Simulation summary

| compound | symmetry | functional | result |
|---|---|---|---|
| Rb3Sr(BO3)2 | P-3m1, #164 | r2SCAN | strontium 4d density of states at the Fermi energy per eV per strontium atom 0.10; boron 2p density of states at the Fermi energy per eV per boron atom 0.002; oxygen 2p density of states at the Fermi energy per eV per oxygen atom 0.88 |
| FeCoAlSi | F-43m, #216 | r2SCAN | iron 3d density of states at the Fermi energy per eV per iron atom 0.38; cobalt 3d density of states at the Fermi energy per eV per cobalt atom 0.27; aluminum 3p density of states at the Fermi energy per eV per aluminum atom 0.054; silicon 3p density of states at the Fermi energy per eV per silicon atom 0.064 |
| Ti2CuZn | P4/mmm, #123 | r2SCAN | titanium 3d density of states at the Fermi energy per eV per titanium atom 0.99; copper 3d density of states at the Fermi energy per eV per copper atom 0.15; zinc 3d density of states at the Fermi energy per eV per zinc atom 0.018 |
| Pd5ZnSb | P4/mmm, #123 | r2SCAN | palladium 4d density of states at the Fermi energy per eV per palladium atom 0.22; zinc 3d density of states at the Fermi energy per eV per zinc atom 0.012; antimony 5s density of states at the Fermi energy per eV per antimony atom 0.042; antimony 5p density of states at the Fermi energy per eV per antimony atom 0.43 |
| La2Pt4AuGa3 | P-4m2, #115 | r2SCAN | lanthanum 5d density of states at the Fermi energy per eV per lanthanum atom 0.46; lanthanum 4f density of states at the Fermi energy per eV per lanthanum atom 0.077; platinum 5d density of states at the Fermi energy per eV per platinum atom 0.17; gold 5d density of states at the Fermi energy per eV per gold atom 0.072; gallium 4s density of states at the Fermi energy per eV per gallium atom 0.057; gallium 4p density of states at the Fermi energy per eV per gallium atom 0.36 |
| LaPt3Sb | I4mm, #107 | r2SCAN | lanthanum 5d density of states at the Fermi energy per eV per lanthanum atom 0.39; lanthanum 4f density of states at the Fermi energy per eV per lanthanum atom 0.096; platinum 5d density of states at the Fermi energy per eV per platinum atom 0.38; antimony 5s density of states at the Fermi energy per eV per antimony atom 0.040; antimony 5p density of states at the Fermi energy per eV per antimony atom 0.54 |
| La2VN3 | Immm | r2SCAN | lanthanum 5d density of states at the Fermi energy per eV per lanthanum atom 0.15; lanthanum 4f density of states at the Fermi energy per eV per lanthanum atom 0.025; vanadium 3d density of states at the Fermi energy per eV per vanadium atom 0.28; nitrogen 2p density of states at the Fermi energy per eV per nitrogen atom 0.041 |
| Y2Ni2Si | C2/c, #15 | r2SCAN | yttrium 4d density of states at the Fermi energy per eV per yttrium atom 0.70; nickel 3d density of states at the Fermi energy per eV per nickel atom 0.40; silicon 3p density of states at the Fermi energy per eV per silicon atom 0.35 |